Computed values

Calculations on Tl2PuS3 (P21/m) with r2SCAN+rVV10 yield a Pu–S nearest-neighbor distance of 2.60 Å and a Tl–S nearest-neighbor distance of 3.01 Å.